* MoCrC₂ [#164], substitutional manganese on the chromium site (site 1 of 2), 1/8 substitution: LDA density of states within about 0.4 eV of the Fermi level 0.486 states/eV per atom